aqueous cleavage of the Si-Ge bond of Si(OSiH3)(GeH3)2-GeH3 (a cluster model of SiGe under its native oxide) by water, direct pathway with no adduct intermediate, in pure water, 3 extra water molecules treated explicitly by ωB97M-V/SMD//B3LYP-D4 (remark: this method missed its lab check) → relative electronic energy of the pre-reactive complex (separated reactants set to zero) -30.3 kJ mol⁻¹, electronic energy of the first transition state relative to the separated reactants (Si-O forms, Si-Ge breaks and H transfer) 40.8 kJ/mol, ΔE_elec of the intermediate (bond ruptured, new substituent on the central atom) relative to infinitely separated reactants 25.9 kJ mol⁻¹, ΔE(TS2, 2 H transfers) relative to separated reactants 41.3 kJ mol⁻¹, product complex (PC) electronic energy relative to infinitely separated reactants -101.6 kJ mol⁻¹
aqueous cleavage of the Hf-O bond of Hf(OH)3-OZr(OH)3 (a cluster model of doped or mixed HfO2) by OH⁻, hydrolysis in 1 M etchant with 3 extra explicit solvent waters by ωB97M-V/SMD//B3LYP-D4 (remark: this method missed its lab check; includes the metal's uptake of water; the metal may hold too few waters; forms with a further bridge, which can be much lower, were left out) → relative electronic energy of the pre-reactive complex (separated reactants set to zero) -196.9 kJ mol⁻¹, TS electronic energy relative to free reactants (Hf-O bond breaking) -144.7 kJ mol⁻¹, product complex (PC) electronic energy relative to infinitely separated reactants -165.9 kJ mol⁻¹
Ge–O bond cleavage in Ge(OH)3-OGe(OH)3 (a cluster model of GeO2) by HF in aqueous solution, microsolvated by 3 extra waters, 1 mol/L etchant, associative route by ωB97M-V/SMD//B3LYP-D4 (remark: this method missed its lab check) → relative electronic energy of the pre-reactive complex (separated reactants set to zero) -55.1 kJ mol⁻¹, electronic energy ΔE of the first TS (formation of the germanium-fluorine bond) with the isolated reactants as zero -38.8 kJ mol⁻¹, electronic energy of the first intermediate (adduct) relative to the separated reactants -60.3 kJ mol⁻¹, electronic energy of the second transition state (hydrogen transfer) with respect to the isolated reactants -55.0 kJ mol⁻¹, electronic energy change on forming the second intermediate (an adduct) from the isolated reactants -61.9 kJ mol⁻¹, electronic energy of TS3 (Ge-O bond cleavage) relative to the separated reactants -54.9 kJ mol⁻¹
Y-O bond breaking by H2O2(aq), without O-O scission, in Y2O3 modeled as an Y(OH)2(H2O)-OY(OH)2(H2O) cluster, 3 additional explicit H₂O, etchant at 1 mol L⁻¹, path starting with binding of the new group at the metal center by ωB97M-V/SMD//B3LYP-D4 (remark: this method missed its lab check; includes the metal's uptake of water; the metal may hold too few waters; forms with a further bridge, which can be much lower, were left out) → relative electronic energy of the pre-reactive complex (separated reactants set to zero) -141.5 kJ mol⁻¹, electronic energy ΔE of the first TS (formation of the yttrium-oxygen bond) with the isolated reactants as zero -115.7 kJ mol⁻¹, ΔE_elec(separated reactants → IM1, bond unbroken, new metal-bound group other than H2O) -126.5 kJ mol⁻¹, ΔE(TS2, 2 H transfers) relative to separated reactants -95.1 kJ mol⁻¹, electronic energy change from separated reactants to the second intermediate, in which the metal has gained a ligand other than water and the bond is still intact -154.5 kJ mol⁻¹, electronic energy of TS3 (Y-O bond cleavage) relative to the separated reactants -113.7 kJ mol⁻¹
H3PO4-assisted hydrolysis of the Si–O bond in Si(OH)3-OHf(OH)3 (hafnium silicate cluster model) in aqueous solution, microsolvated by 3 extra waters, 1 mol/L etchant, associative route by ωB97M-V/SMD//B3LYP-D4 (remark: this method missed its lab check; includes the metal's uptake of water; the metal may hold too few waters; forms with a further bridge, which can be much lower, were left out) → relative electronic energy of the pre-reactive complex (separated reactants set to zero) -171.5 kJ mol⁻¹, electronic energy ΔE of transition state 1 (hydrogen transfer and Si–O bond formation) referenced to the free reactants -88.0 kJ mol⁻¹, electronic energy of the first intermediate (adduct) relative to the separated reactants -90.3 kJ mol⁻¹, electronic energy of the second transition state (hydrogen transfer) with respect to the isolated reactants -78.7 kJ mol⁻¹, electronic energy change on forming the second intermediate (an adduct) from the isolated reactants -106.2 kJ mol⁻¹, electronic energy of TS3 (Si-O bond cleavage) relative to the separated reactants -94.1 kJ mol⁻¹
splitting of the silicon–chlorine bond of SiH2(SiH3)–Cl (a cluster mimicking silicon etched with a halogen) by OH⁻ in water, 3 additional explicit water molecules, 1 M etchant, direct pathway without adduct formation by ωB97M-V/SMD//B3LYP-D4 (remark: this method missed its lab check) → relative electronic energy of the pre-reactive complex (separated reactants set to zero) -21.0 kJ mol⁻¹, product complex (PC) electronic energy relative to infinitely separated reactants -156.0 kJ mol⁻¹
NH3-aided aqueous reaction of water with the SnO2 model cluster Sn(OH)3-OSn(OH)3 that breaks the Sn–O bond, hydrolysis in 1 M etchant with 3 extra explicit solvent waters by ωB97M-V/SMD//B3LYP-D4 (remark: this method missed its lab check; includes the metal's uptake of water; the metal may hold too few waters; forms with a further bridge, which can be much lower, were left out) → relative electronic energy of the pre-reactive complex (separated reactants set to zero) -194.2 kJ mol⁻¹, TS electronic energy relative to free reactants (Sn-O bond breaking) -149.9 kJ mol⁻¹, product complex (PC) electronic energy relative to infinitely separated reactants -157.8 kJ mol⁻¹
the aqueous cleavage of the Si-O bond of Si(OH)3-OTi(OH)3 (a cluster model of a silicate of Ti) by water (helped by H3PO4), 3 further explicit waters, etchant at 1 mol/L, associative path by ωB97M-V/SMD//B3LYP-D4 (remark: this method missed its lab check; includes the metal's uptake of water; the metal may hold too few waters; forms with a further bridge, which can be much lower, were left out) → relative electronic energy of the pre-reactive complex (separated reactants set to zero) -63.9 kJ mol⁻¹, electronic energy ΔE of the first TS (formation of the silicon-oxygen bond) with the isolated reactants as zero -24.4 kJ mol⁻¹, electronic energy of the first intermediate (adduct) relative to the separated reactants -27.3 kJ mol⁻¹, electronic energy of the second transition state (hydrogen transfer) with respect to the isolated reactants 3.4 kJ mol⁻¹, electronic energy change on forming the second intermediate (an adduct) from the isolated reactants -9.3 kJ mol⁻¹, electronic energy of TS3 (Si–O bond cleavage and H transfer) relative to separated reactants 9.7 kJ mol⁻¹
the aqueous cleavage of the Si-C bond of SiF3-CH3 (a cluster model of a low-k organosilicate) by OH⁻, 3 further explicit waters, etchant at 1 mol/L, associative path by ωB97M-V/SMD//B3LYP-D4 (remark: this method missed its lab check) → relative electronic energy of the pre-reactive complex (separated reactants set to zero) -18.4 kJ mol⁻¹, electronic energy ΔE of transition state 1 (hydrogen transfer and Si–O bond formation) referenced to the free reactants -16.1 kJ mol⁻¹, electronic energy change on forming the intermediate adduct from the isolated reactants -120.6 kJ mol⁻¹, electronic energy of the second transition state relative to the separated reactants (Si-O forms, Si-C breaks and H transfer) 23.3 kJ/mol, product complex (PC) electronic energy relative to infinitely separated reactants -218.8 kJ mol⁻¹
the aqueous cleavage of the Si-N bond of Si(OH)3-NHSiH3 (a cluster model of silicon nitride) by H2PO4⁻, 3 further explicit waters, etchant at 1 mol/L, associative path by ωB97M-V/SMD//B3LYP-D4 (remark: this method missed its lab check) → relative electronic energy of the pre-reactive complex (separated reactants set to zero) -54.9 kJ mol⁻¹, electronic energy ΔE of transition state 1 (hydrogen transfer and Si–O bond formation) referenced to the free reactants -6.6 kJ mol⁻¹, electronic energy change on forming the intermediate adduct from the isolated reactants -75.1 kJ mol⁻¹, electronic energy of TS2 (Si-N bond cleavage) relative to the separated reactants -53.9 kJ mol⁻¹, product complex (PC) electronic energy relative to infinitely separated reactants -88.2 kJ mol⁻¹
aqueous oxidation of the Si-P bond of SiH2(OH)-PH2 (a cluster model of phosphorus-doped silicon) by H2O2, 3 extra explicit H2O, [etchant] = 1 M, multistep oxidation pathway by ωB97M-V/SMD//B3LYP-D4 (remark: this method missed its lab check) → relative electronic energy of the pre-reactive complex (separated reactants set to zero) -27.2 kJ mol⁻¹, electronic energy ΔE of transition state 1 (hydrogen transfer and Si–O bond formation) referenced to the free reactants 23.9 kJ mol⁻¹, electronic energy of the first intermediate (adduct) relative to the separated reactants 19.7 kJ mol⁻¹, electronic energy of the second transition state (hydrogen transfer) with respect to the isolated reactants 41.9 kJ mol⁻¹, electronic energy change on forming the second intermediate (an adduct) from the isolated reactants -9.4 kJ mol⁻¹, electronic energy of the third transition state relative to the separated reactants (P-O forms, Si-P breaks, O-O breaks and 2 H transfers) 50.6 kJ/mol
the aqueous oxidation of the Si-Si bond of SiH(SiH3)2-SiH3 (a cluster model of silicon) by peracetic acid with HF, 3 further explicit waters, etchant at 1 mol/L, its parts already together, one-step oxidation by ωB97M-V/SMD//B3LYP-D4 (remark: this method missed its lab check) → relative electronic energy of the pre-reactive complex (separated reactants set to zero) -24.1 kJ mol⁻¹, electronic energy of the transition state relative to the separated reactants (2 Si-O bonds form, Si-Si breaks, O-O breaks and 2 H transfers) 69.1 kJ/mol, product complex (PC) electronic energy relative to infinitely separated reactants -517.2 kJ mol⁻¹
the aqueous cleavage of the B-N bond of B(OH)2-NHB(NH2)2 (a cluster model of boron nitride) by HF, 3 further explicit waters, etchant at 1 mol/L, associative path by ωB97M-V/SMD//B3LYP-D4 (remark: this method missed its lab check) → relative electronic energy of the pre-reactive complex (separated reactants set to zero) -54.8 kJ mol⁻¹, electronic energy ΔE of the first TS (formation of the boron-fluorine bond) with the isolated reactants as zero -5.2 kJ mol⁻¹, electronic energy change on forming the intermediate adduct from the isolated reactants -78.0 kJ mol⁻¹, electronic energy of TS2 (B-N bond cleavage) relative to the separated reactants -53.9 kJ mol⁻¹, product complex (PC) electronic energy relative to infinitely separated reactants -82.0 kJ mol⁻¹
combined attack of HF and H3O⁺ on a Sc(OH)F(H2O)-OSc(OH)2(H2O) cluster representing Sc2O3 with Sc–O bond rupture in aqueous medium, 3 more waters included explicitly, 1 mol dm⁻³ etchant with its components already associated, metal first takes up the new ligand by ωB97M-V/SMD//B3LYP-D4 (remark: this method missed its lab check; includes the metal's uptake of water; the metal may hold too few waters; forms with a further bridge, which can be much lower, were left out) → relative electronic energy of the pre-reactive complex (separated reactants set to zero) -249.1 kJ mol⁻¹, electronic energy ΔE of the first TS (formation of the scandium-fluorine bond) with the isolated reactants as zero -245.1 kJ mol⁻¹, electronic energy of the intermediate (bond intact, new non-water ligand on the metal) relative to separated reactants -300.9 kJ mol⁻¹, electronic energy of TS2 (Sc-O bond cleavage) relative to the separated reactants -241.6 kJ mol⁻¹, product complex (PC) electronic energy relative to infinitely separated reactants -260.9 kJ mol⁻¹
reaction Si(SiH3)2(OH)-SiH3 + OH⁻ (Si-Si cleavage, aqueous, Si cluster model), microsolvated by 3 extra waters, 1 mol/L etchant, associative route by ωB97M-V/SMD//B3LYP-D4 (remark: this method missed its lab check) → relative electronic energy of the pre-reactive complex (separated reactants set to zero) -79.1 kJ mol⁻¹, electronic energy ΔE of transition state 1 (hydrogen transfer and Si–O bond formation) referenced to the free reactants -28.8 kJ mol⁻¹, electronic energy of the first intermediate (adduct) relative to the separated reactants -66.3 kJ mol⁻¹, electronic energy at the second saddle point (breaking Si···Si bond) with the separated reactants taken as zero -43.7 kJ mol⁻¹, electronic energy change from the isolated reactants to the second intermediate (bond cleaved, center bearing a new group) -66.9 kJ mol⁻¹, E_elec(TS3, H transfer) − ΣE_elec(isolated reactants) -53.6 kJ mol⁻¹
Si–Ge bond cleavage in SiH2(GeH3)-GeH3 (a cluster model of SiGe) by HCl in aqueous solution, with 3 extra waters treated explicitly, 1 mol L⁻¹ preassembled etchant, direct pathway involving no adduct by ωB97M-V/SMD//B3LYP-D4 (remark: this method missed its lab check) → relative electronic energy of the pre-reactive complex (separated reactants set to zero) -20.8 kJ mol⁻¹, ΔE_elec of the intermediate (bond ruptured, new substituent on the central atom) relative to infinitely separated reactants 72.8 kJ mol⁻¹, electronic energy of the second transition state (hydrogen transfer) with respect to the isolated reactants 75.7 kJ mol⁻¹, product complex (PC) electronic energy relative to infinitely separated reactants -55.7 kJ mol⁻¹
Si–Si oxidation reaction between the ClO⁻ anion and the Si(SiH3)F2–SiH3 molecular cluster model of silicon in water, 3 extra explicit H2O, [etchant] = 1 M, multistep oxidation pathway by ωB97M-V/SMD//B3LYP-D4 (remark: this method missed its lab check) → relative electronic energy of the pre-reactive complex (separated reactants set to zero) -43.1 kJ mol⁻¹, electronic energy change on forming the intermediate adduct from the isolated reactants -84.2 kJ mol⁻¹, electronic energy of the second transition state relative to the separated reactants (Si-O forms, Si-Si breaks and O-Cl breaks) -57.8 kJ/mol, product complex (PC) electronic energy relative to infinitely separated reactants -589.2 kJ mol⁻¹
Si etch reaction in which HF2⁻(aq) accompanied by NH4⁺(aq) cleaves the Si-Si bond of the model cluster SiH2(SiH3)-SiH3, associative mechanism, 3 additional explicit waters, preformed etchant complex at 1 mol/L by ωB97M-V/SMD//B3LYP-D4 (remark: this method missed its lab check) → relative electronic energy of the pre-reactive complex (separated reactants set to zero) -22.6 kJ mol⁻¹, ΔEel(separated reactants → TS1, Si–F formation + 2 H transfers) 24.0 kJ mol⁻¹, electronic energy change on forming the intermediate adduct from the isolated reactants 16.6 kJ mol⁻¹, electronic energy of the second transition state relative to the separated reactants (Si-Si breaks and H transfer) 51.8 kJ/mol, product complex (PC) electronic energy relative to infinitely separated reactants -113.9 kJ mol⁻¹
the aqueous cleavage of the Si-C bond of Si(OH)3-CH2Cl (a cluster model of a low-k film, as made or after a plasma) by acid hydrolysis with H3O⁺, 3 further explicit waters, etchant at 1 mol/L, direct path with no adduct by ωB97M-V/SMD//B3LYP-D4 (remark: this method missed its lab check; probably too high, as the hydronium must stay beside the bond) → relative electronic energy of the pre-reactive complex (separated reactants set to zero) -39.8 kJ mol⁻¹, electronic energy of the transition state relative to the separated reactants (Si-O forms, Si-C breaks and 2 H transfers) 131.1 kJ/mol, product complex (PC) electronic energy relative to infinitely separated reactants -123.3 kJ mol⁻¹
the aqueous oxidation of the Si-Si bond of Si(OH)3-SiH3 (a cluster model of silicon) by HO2⁻, 6 further explicit waters, etchant at 1 mol/L, multistep oxidation by ωB97M-V/SMD//B3LYP-D4 (remark: this method missed its lab check) → relative electronic energy of the pre-reactive complex (separated reactants set to zero) -81.6 kJ mol⁻¹, electronic energy ΔE of the first TS (formation of the silicon-oxygen bond) with the isolated reactants as zero -54.1 kJ mol⁻¹, electronic energy change on forming the intermediate adduct from the isolated reactants -68.4 kJ mol⁻¹, electronic energy of the second transition state relative to the separated reactants (Si-O forms, Si-Si breaks, O-O breaks and H transfer) -34.8 kJ/mol, product complex (PC) electronic energy relative to infinitely separated reactants -627.0 kJ mol⁻¹
the aqueous cleavage of the Ta-O bond of TaO(OH)2-OTaO(OH)2 (a cluster model of Ta2O5) by NH3, 3 further explicit waters, etchant at 1 mol/L, a path on which the metal first binds the new group by ωB97M-V/SMD//B3LYP-D4 (remark: this method missed its lab check; includes the metal's uptake of water; the metal may hold too few waters; forms with a further bridge, which can be much lower, were left out) → relative electronic energy of the pre-reactive complex (separated reactants set to zero) -172.6 kJ mol⁻¹, electronic energy ΔE of the first TS (formation of the tantalum-nitrogen bond) with the isolated reactants as zero -100.0 kJ mol⁻¹, electronic energy of the intermediate (bond intact, new non-water ligand on the metal) relative to separated reactants -160.9 kJ mol⁻¹, electronic energy of TS2 (Ta-O bond cleavage) relative to the separated reactants -99.6 kJ mol⁻¹, product complex (PC) electronic energy relative to infinitely separated reactants -124.8 kJ mol⁻¹
aqueous cleavage of the Si-O bond of Si(OH)3-OB(OH)3⁻ (a cluster model of borosilicate glass) by water, associative pathway in pure water, 3 extra explicit H2O by ωB97M-V/SMD//B3LYP-D4 (remark: this method missed its lab check) → relative electronic energy of the pre-reactive complex (separated reactants set to zero) -56.6 kJ mol⁻¹, electronic energy ΔE of transition state 1 (hydrogen transfer and Si–O bond formation) referenced to the free reactants 6.4 kJ mol⁻¹, electronic energy of the first intermediate (adduct) relative to the separated reactants 3.2 kJ mol⁻¹, ΔE(TS2, 2 H transfers) relative to separated reactants 40.7 kJ mol⁻¹, electronic energy change on forming the second intermediate (an adduct) from the isolated reactants -21.1 kJ mol⁻¹, electronic energy of TS3 (Si-O bond cleavage) relative to the separated reactants -14.7 kJ mol⁻¹
aqueous cleavage of the Si-Si bond of SiH2(OH)-SiH2PH2 (a cluster model of phosphorus-doped silicon) by F⁻, microsolvated by 3 extra waters, 1 mol/L etchant, associative route by ωB97M-V/SMD//B3LYP-D4 (remark: this method missed its lab check) → relative electronic energy of the pre-reactive complex (separated reactants set to zero) -46.5 kJ mol⁻¹, electronic energy ΔE of the first TS (formation of the silicon-fluorine bond) with the isolated reactants as zero -9.0 kJ mol⁻¹, electronic energy of the first intermediate (adduct) relative to the separated reactants -44.5 kJ mol⁻¹, electronic energy at the second saddle point (breaking Si···Si bond) with the separated reactants taken as zero -19.8 kJ mol⁻¹, electronic energy change from the isolated reactants to the second intermediate (bond cleaved, center bearing a new group) -24.6 kJ mol⁻¹, E_elec(TS3, H transfer) − ΣE_elec(isolated reactants) -12.3 kJ mol⁻¹
aqueous hydrolysis of the silicon model compound Si(OH)3-SiH3 at the Si-Si bond, associative pathway in pure water, 3 extra explicit H2O by ωB97M-V/SMD//B3LYP-D4 (remark: this method missed its lab check) → relative electronic energy of the pre-reactive complex (separated reactants set to zero) -41.1 kJ mol⁻¹, electronic energy ΔE of the first TS (formation of the silicon-oxygen bond) with the isolated reactants as zero 5.3 kJ mol⁻¹, electronic energy of the first intermediate (adduct) relative to the separated reactants 1.1 kJ mol⁻¹, electronic energy of the second transition state relative to the separated reactants (Si-Si breaks and H transfer) 44.5 kJ/mol, electronic energy change from the isolated reactants to the second intermediate (bond cleaved, center bearing a new group) 31.7 kJ mol⁻¹, ΔE(TS3) vs. separated reactants (3 H transfers) 38.5 kJ mol⁻¹
Si–H bond scission by HF2⁻(aq) in the SiGe model cluster Si(GeH3)(SiH3)2–H, 3 additional explicit water molecules, 1 M etchant, direct pathway without adduct formation by ωB97M-V/SMD//B3LYP-D4 (remark: this method missed its lab check) → relative electronic energy of the pre-reactive complex (separated reactants set to zero) -24.7 kJ mol⁻¹, electronic energy of the transition state relative to the separated reactants (Si-F forms, Si-H breaks and H transfer) 64.0 kJ/mol, product complex (PC) electronic energy relative to infinitely separated reactants -74.0 kJ mol⁻¹
the aqueous cleavage of the Si-N bond of Si(NH2)F2-NHSiH3 (a cluster model of silicon nitride) by water (helped by H3PO4), 3 further explicit waters, etchant at 1 mol/L, associative path by ωB97M-V/SMD//B3LYP-D4 (remark: this method missed its lab check) → relative electronic energy of the pre-reactive complex (separated reactants set to zero) -29.0 kJ mol⁻¹, electronic energy ΔE of the first TS (formation of the silicon-oxygen bond) with the isolated reactants as zero -21.8 kJ mol⁻¹, electronic energy of the first intermediate (adduct) relative to the separated reactants -90.0 kJ mol⁻¹, electronic energy of transition state 2, where the silicon–oxygen bond forms, relative to infinitely separated reactants -72.8 kJ mol⁻¹, electronic energy change on forming the second intermediate (an adduct) from the isolated reactants -101.5 kJ mol⁻¹, ΔE(TS3) vs. separated reactants (2 H transfers) -75.9 kJ mol⁻¹
reaction Si(OSiH3)3-OH + HF + H3PO4 (aq, Si-O cleavage, SiO2 cluster model), associative mechanism, 3 additional explicit waters, preformed etchant complex at 1 mol/L by ωB97M-V/SMD//B3LYP-D4 (remark: this method missed its lab check) → relative electronic energy of the pre-reactive complex (separated reactants set to zero) -44.5 kJ mol⁻¹, electronic energy ΔE of transition state 1 (hydrogen transfer and Si–F bond formation) referenced to the free reactants -16.8 kJ mol⁻¹, electronic energy of the first intermediate (adduct) relative to the separated reactants -34.6 kJ mol⁻¹, electronic energy of the second transition state (hydrogen transfer) with respect to the isolated reactants -31.2 kJ mol⁻¹, electronic energy change on forming the second intermediate (an adduct) from the isolated reactants -34.8 kJ mol⁻¹, ΔE(TS3) vs. separated reactants (2 H transfers) -25.3 kJ mol⁻¹
the aqueous cleavage of the Ga-Sb bond of GaCl2(H2O)-SbH2 (a cluster model of GaSb) by HCl, 3 further explicit waters, etchant at 1 mol/L, its parts already together, a path on which the metal first binds the new group by ωB97M-V/SMD//B3LYP-D4 (remark: this method missed its lab check; includes the metal's uptake of water; the metal may hold too few waters) → relative electronic energy of the pre-reactive complex (separated reactants set to zero) -50.9 kJ mol⁻¹, electronic energy of the first transition state relative to the separated reactants (Ga-Cl forms and Ga-O breaks) -14.3 kJ/mol, ΔE_elec(separated reactants → IM1, bond unbroken, new metal-bound group other than H2O) -65.6 kJ mol⁻¹, electronic energy of the second transition state (hydrogen transfer) with respect to the isolated reactants 16.2 kJ mol⁻¹, electronic energy change from separated reactants to the second intermediate, in which the metal has gained a ligand other than water and the bond is still intact -15.9 kJ mol⁻¹, electronic energy of TS3 (Ga-Sb bond cleavage) relative to the separated reactants -5.3 kJ mol⁻¹
reaction Si(OH)3-OSi(OH)3 + HF + HCl (aq, Si-O cleavage, SiO2 cluster model), associative mechanism, 3 additional explicit waters, preformed etchant complex at 1 mol/L by ωB97M-V/SMD//B3LYP-D4 (remark: this method missed its lab check) → relative electronic energy of the pre-reactive complex (separated reactants set to zero) -72.9 kJ mol⁻¹, electronic energy ΔE of transition state 1 (hydrogen transfer and Si–F bond formation) referenced to the free reactants -35.5 kJ mol⁻¹, electronic energy of the first intermediate (adduct) relative to the separated reactants -60.2 kJ mol⁻¹, electronic energy of the second transition state (hydrogen transfer) with respect to the isolated reactants -56.1 kJ mol⁻¹, electronic energy change on forming the second intermediate (an adduct) from the isolated reactants -64.1 kJ mol⁻¹, electronic energy of TS3 (Si-O bond cleavage) relative to the separated reactants -56.4 kJ mol⁻¹
the aqueous cleavage of the Si-N bond of Si(NHSiH3)F2-NHSiH3 (a cluster model of silicon nitride) by F⁻, 3 further explicit waters, etchant at 1 mol/L, associative path by ωB97M-V/SMD//B3LYP-D4 (remark: this method missed its lab check) → relative electronic energy of the pre-reactive complex (separated reactants set to zero) -37.1 kJ mol⁻¹, electronic energy ΔE of transition state 1 (hydrogen transfer and Si–O bond formation) referenced to the free reactants -24.0 kJ mol⁻¹, electronic energy of the first intermediate (adduct) relative to the separated reactants -58.2 kJ mol⁻¹, ΔE(TS2, 2 H transfers) relative to separated reactants -18.6 kJ mol⁻¹, electronic energy change on forming the second intermediate (an adduct) from the isolated reactants -74.6 kJ mol⁻¹, TS3 electronic energy referenced to the free reactants (Si-F bond-forming step) -30.0 kJ mol⁻¹
aqueous cleavage of the Si-N bond of Si(SiH3)(NH2)2-NHSiH3 (a cluster model of silicon-rich nitride) by water (helped by H3PO4), microsolvated by 3 extra waters, 1 mol/L etchant, associative route by ωB97M-V/SMD//B3LYP-D4 (remark: this method missed its lab check) → relative electronic energy of the pre-reactive complex (separated reactants set to zero) -72.5 kJ mol⁻¹, electronic energy ΔE of the first TS (formation of the silicon-oxygen bond) with the isolated reactants as zero -52.6 kJ mol⁻¹, electronic energy of the first intermediate (adduct) relative to the separated reactants -81.6 kJ mol⁻¹, ΔE(TS2, 2 H transfers) relative to separated reactants -69.8 kJ mol⁻¹, electronic energy change on forming the second intermediate (an adduct) from the isolated reactants -132.2 kJ mol⁻¹, E_elec(TS3, H transfer) − ΣE_elec(isolated reactants) -90.8 kJ mol⁻¹
Ga–N bond cleavage in Ga(OH)2(H2O)-NH2 (a cluster model of GaN) by HCl in aqueous solution, 3 more waters included explicitly, 1 mol dm⁻³ etchant with its components already associated, metal first takes up the new ligand by ωB97M-V/SMD//B3LYP-D4 (remark: this method missed its lab check; includes the metal's uptake of water; the metal may hold too few waters) → relative electronic energy of the pre-reactive complex (separated reactants set to zero) -81.5 kJ mol⁻¹, electronic energy ΔE of the first TS (formation of the gallium-chlorine bond) with the isolated reactants as zero -77.3 kJ mol⁻¹, electronic energy of the intermediate (bond intact, new non-water ligand on the metal) relative to separated reactants -98.5 kJ mol⁻¹, electronic energy of TS2 (Ga-N bond cleavage) relative to the separated reactants -49.9 kJ mol⁻¹, product complex (PC) electronic energy relative to infinitely separated reactants -100.8 kJ mol⁻¹